Simulation summary

Task: estimate the optB86b-vdW result for a parallel bilayer of MgCl2 sliding from AbC AbC to AbC BcA stacking (sites lettered from the bottom, anions in capitals) (remark: not checked against measurements; this method probably binds layers somewhat too strongly).
Answer: E_bind in the AbC AbC stacking 15.86 meV/Å², sliding barrier out of AbC AbC stacking 10.37 meV per unit cell, interlayer sliding barrier per area (AbC AbC start) 0.910 meV/Å² and sliding barrier out of AbC BcA stacking 9.36 meV per unit cell

Task: estimate the rev-vdW-DF2 result for a parallel bilayer of GaSe-type AlSe on SnS2 sliding from AbC AbbA to AbC BccB stacking (sites lettered from the bottom, anions in capitals, strained to a common lattice) (remark: not checked against measurements; sensitive to the choice of valence shells).
Answer: interlayer binding energy (in AbC AbbA stacking) 16.91 meV/Å², sliding energy barrier per cell from AbC AbbA stacking 17.77 meV per unit cell, sliding barrier per area out of AbC AbbA stacking 1.486 meV/Å², interlayer sliding barrier for sliding away from AbC BccB stacking 14.66 meV per unit cell and peak interlayer shear stress (out of AbC AbbA stacking) 346 MPa

Q: What does r²SCAN+rVV10 give for a PtSSe (Se-Pt-S from the bottom) on HfS2 bilayer sliding from AbC AbC to AbC BcA stacking (sites lettered from the bottom, anions in capitals, strained to a common lattice) (remark: not checked against measurements)?
A: The E_bind in the AbC AbC stacking is 17.88 meV/Å², the sliding barrier out of AbC AbC stacking is 20.30 meV per unit cell, the interlayer sliding barrier per area (AbC AbC start) is 1.792 meV/Å², the sliding barrier out of AbC BcA stacking is 9.46 meV per unit cell and the maximum interlayer shear stress for sliding out of AbC AbC stacking is 406 MPa.

Q: What does rev-vdW-DF2 give for parallel-stacked 5-layer MoS2 with an AbA BcB AbA BcB AbA sequence (sites lettered from the bottom, anions in capitals) (remark: not checked against measurements; this method probably binds layers somewhat too strongly)?
A: The areal binding energy per interlayer interface is 22.66 meV/Å².

Q: What does rev-vdW-DF2 give for a bilayer of BiTeI (Te-Bi-I from the bottom) sliding from AbC AcB to AbC BaC stacking (sites lettered from the bottom, anions in capitals) (remark: not checked against measurements; sensitive to the choice of valence shells)?
A: The interlayer binding energy per unit area for the AbC BaC stacking is 15.22 meV/Å², the sliding energy barrier per unit cell out of AbC BaC stacking is 23.44 meV per unit cell, the area-normalized sliding barrier from AbC BaC stacking is 1.428 meV/Å², the sliding energy barrier per unit cell out of AbC AcB stacking is 19.79 meV per unit cell and the peak interlayer shear stress out of AbC BaC stacking is 291 MPa.

Task: estimate the rev-vdW-DF2 result for WSe2, 5 layers, stacking AbA BcB CbC BaB AbA (sites lettered from the bottom, anions in capitals) (remark: not checked against measurements; sensitive to the choice of valence shells).
Answer: areal binding energy per interlayer interface 22.79 meV/Å²

Q: What does optB86b-vdW give for an antiparallel bilayer of H-WTe2 on HfS2 sliding from AbC AcA to AbC BaB stacking (sites lettered from the bottom, anions in capitals, strained to a common lattice) (remark: not checked against measurements; rough, as the gap is nearly or fully closed; sensitive to the choice of valence shells)?
A: The interlayer binding energy (in AbC AcA stacking) is 24.66 meV/Å², the sliding barrier (out of AbC AcA stacking) is 33.86 meV per unit cell, the sliding barrier per area (out of AbC AcA stacking) is 3.072 meV/Å², the sliding energy barrier per unit cell out of AbC BaB stacking is 2.90 meV per unit cell and the peak interlayer shear stress (out of AbC AcA stacking) is 569 MPa.

Task: estimate the rev-vdW-DF2 result for a 4-layer stack of BN in Ab Ba Ac Ca stacking (sites lettered from the bottom, anions in capitals) (remark: not checked against measurements; this method probably binds layers somewhat too strongly).
Answer: areal binding energy per interlayer interface 21.04 meV/Å²

Q: What does rev-vdW-DF2 give for a bilayer of WSSe (Se-W-S from the bottom) on WSSe (S-W-Se from the bottom) sliding from AbA BcB to AbA CaC stacking (at +4% biaxial strain, sites lettered from the bottom, anions in capitals) (remark: not checked against measurements; sensitive to the choice of valence shells)?
A: The energy per unit area required to separate the layers is 21.47 meV/Å², the activation energy for interlayer sliding is 17.30 meV per unit cell, the E_barrier/A for interlayer sliding is 1.766 meV/Å² and the maximum interlayer shear stress is 461 MPa.

Task: estimate the rev-vdW-DF2 result for a WS2 monolayer on a polar CuInP2S6 monolayer (2×2 on 1×1 cells, the polar layer strained to fit, the polar layer's dipole towards WS2, which lies on its side with the Cu) (remark: not checked against measurements; this method probably binds layers somewhat too strongly).
Answer: energy per unit area required to separate the layers 17.92 meV/Å²

Q: What does r²SCAN+rVV10 give for a ZrS2 monolayer on a polar CuBiP2S6 monolayer (√3×√3 on 1×1 cells, rotated by 30°, the polar layer strained to fit, the polar layer's dipole away from ZrS2, which lies on its side without the Cu) (remark: not checked against measurements)?
A: The energy per unit area required to separate the layers is 15.52 meV/Å², the vdW gap d_vdW (atomic plane to atomic plane) is 3.080 Å, the ΔV (vacuum above minus vacuum below) is -0.341 V and the areal density of electrons transferred from the polar layer to ZrS2 is 1.69 ×10¹² cm⁻².

Task: estimate the rev-vdW-DF2 result for few-layer WS2 (N = 4, stacking order AbA BcB AbA BcB) (sites lettered from the bottom, anions in capitals) (remark: not checked against measurements; this method probably binds layers somewhat too strongly).
Answer: areal binding energy per interlayer interface 22.50 meV/Å²

Task: estimate the rev-vdW-DF2 result for a bilayer of GaSe-type GaInTe2 (Te-Ga-In-Te from the bottom) sliding from AbbA BaaB to AbbA CbbC stacking (sites lettered from the bottom, anions in capitals) (remark: not checked against measurements; sensitive to the choice of valence shells).
Answer: interlayer binding energy (in AbbA CbbC stacking) 15.97 meV/Å², interlayer sliding barrier from the AbbA CbbC stacking 26.42 meV per unit cell, sliding barrier per area (out of AbbA CbbC stacking) 1.726 meV/Å², sliding barrier out of AbbA BaaB stacking 18.62 meV per unit cell and peak interlayer shear stress (out of AbbA CbbC stacking) 361 MPa

Task: estimate the rev-vdW-DF2 result for a stack of α-In2Se3-type In2S3 (fourfold side up), α-In2Se3-type In2S3 (fourfold side down) and α-In2Se3-type In2S3 (fourfold side down) (bottom to top) in AcBbA BaAcB AbBcA stacking (sites lettered from the bottom, anions in capitals) (remark: not checked against measurements; rough, as the gap is nearly or fully closed; this method probably binds layers somewhat too strongly).
Answer: areal binding energy per interlayer interface 16.05 meV/Å²